1. a-InZnO (In:Zn = 2:1), In atom (bonded to 5 O at 2.06 to 2.14 Å), pristine structure from quench run 7: r2SCAN meta-GGA (remark: such values missed their lab check, which had only other elements; a learned potential made the glass) C_Q (e²qQ/h) of ¹¹⁵In 148 MHz, asymmetry parameter η of the electric field gradient tensor 0.47
2. Nb_5 on clean monoclinic HfO2(-111), lowest-energy structure found, unreacted with the surface: r2SCAN+rVV10 (remark: this method missed its lab check; rests on an intact structure that is metastable against reacting with the surface) E_b/n relative to isolated adatoms (positive = attractive) 2.06 eV, E_(N−1) + E_1 − E_N (adsorbed clusters and isolated adatom) 2.41 eV
3. wurtzite GaN (P63mc), Fe on Ga's site next to Ge on Ga's site, charge +1, spin 5/2, about Cs symmetry, nucleus: N with 3 Ga at 1.94 to 1.95 Å and 1 Fe at 1.95 Å, 1.95 Å from the atom with the most spin, mean of 2 alike: r2SCAN on HSE06 geometries C_Q(¹⁴N) -0.74 MHz, Voronoi spin population of the atom 0.195 electrons
4. clean rutile GeO2(110), ordered monolayer of the thiol C8H18S (R-SH → RS* + H*, R = octyl, H* on a surface anion), grafting density 2.8 molecules/nm², 1 per simulation cell: r2SCAN+rVV10 on rev-vdW-DF2 geometries (remark: not checked against measurements; sensitive to the slab's thickness) reaction energy per molecule relative to the uncoated surface and gas-phase molecules (negative = favorable) -2.22 eV
5. Ru(0001), with a quarter layer of O in hcp hollows (2×2), Br atom (in Br3Ti; bonded to Ti, and to Ru of the surface) of reacted TiBr4 (split into Br3Ti (on O and Ru) and Br (on Ru)), coverage 0.99 per nm²: r2SCAN ΔSCF on r2SCAN+rVV10 geometries (remark: not checked against measurements; other products may be lower) Br 3d5/2 binding energy shift relative to Br bonded to Ti in gas-phase TiBr4 (work function of the adsorbate-free surface added) -1.86 eV, Br 3d5/2 BE shift, initial-state part (adsorbate-free surface WF added, reference: Br bonded to Ti in gas-phase TiBr4) 0.35 eV, electronic relaxation part of the work-function-corrected bromine 3d5/2 XPS shift vs. Br attached to Ti in TiBr4 vapour (Φ of the adsorbate-free surface added) -2.21 eV
6. an O vacancy near the interface of amorphous Al2O3 on monolayer MoS2, 6.2 Å into the amorphous Al2O3 from interface 1, at a site bonded to 3 Al, Fermi level at the VBM of monolayer MoS2, against O2 molecules: HISS (remark: one site in one model; not checked against measurements) E_form(q = +1) 4.51 eV, E_form(q = 0) 7.31 eV
7. Aurivillius-phase SrBi2Ta2O9 (Cmc21), Pt on Sr's site: r2SCAN meta-GGA r_min(Pt–O), charge state q = +4 2.01 Å, displacement of Pt from the lattice site in charge state +4 0.98 Å, r_min(Pt–O), charge state q = +2 1.99 Å, displacement of Pt from the lattice site in charge state +2 0.82 Å, r_min(Pt–O), charge state q = 0 2.01 Å, displacement of Pt from the lattice site in charge state 0 1.82 Å
8. InGaZnO4 (P2/m), Ga on Zn's site next to Li on Zn's site, Ga and Zn ordered in rows, charge +1, spin 1/2, about C1 symmetry, nucleus: Ga with 5 O at 1.87 to 2.15 Å, part of the defect, 4.14 Å from the atom with the most spin: PBEsol on HSE06 geometries (remark: the isotropic part lacks core polarization) isotropic hyperfine parameter a(⁶⁹Ga) -3.04 MHz, anisotropic part (A∥ − a_iso)/2 of the ⁶⁹Ga hyperfine interaction 0.20 MHz
9. Si3H8(a) → SiH3SiH2(a) + SiH3(a) on Si-terminated TaSi2(10-12) with 7.9 adsorbed CH3O per nm², supercell area of 1.53 nm²: rev-vdW-DF2 (remark: this method missed its lab check on clean surfaces' barriers; the layer has a lower arrangement that the search missed; the surface itself rearranges; counts from the reactant's rearranged layer; the top may be too high, as its layer is in a higher form than the reactant's; the search may have missed a lower arrangement of the layer; may include a further rebuilding of the surface; getting through the layer probably has a higher barrier; only an estimate, as no saddle converged; it binds differently on the clean surface; the clean surface's value is doubtful) ΔE_a,app (covered − clean), with gas-phase reference states 2.37 eV
10. interstitial H near the interface of amorphous Al2O3 on SnO(001), 0.0 Å into the SnO from interface 1, bonded to 1 O at charge +1, bonded to 1 Sn at charge -1, Fermi level at the VBM of SnO, against H2 molecules: r2SCAN+rVV10 (remark: one site in one model; not checked against measurements) E_form(q = -1) 0.98 eV
11. pristine Rh(111) slab, band of the symmetric Rh-C stretch of CH bonded to two C and Rh (mixed with the skeletal bend at CH bonded to two C and Rh; 2 modes per cell) at the reacting site after the step RuCp2 → Ru(C5H5)* + C5H5*, 1.0 nm² surface cell: rev-vdW-DF2 (remark: not checked against measurements; the product may have lower forms) infrared intensity per cell for polarization perpendicular to the surface 0.2 km/mol
12. a Ge dangling bond (backed by two Si and one Ge) with added F near the interface of SiO2 on relaxed Si0.75Ge0.25(001), 1.4 Å into the Si0.75Ge0.25 from interface 1: HSE06 hybrid DFT (remark: one site in one model) total spin magnetic moment (q = 0) 0.00 μB, nearest-neighbour distance of the F atom (F–Ge), q = 0 1.758 Å, intrinsic atomic orbital (IAO) partial charge of F in charge state 0 -0.53 e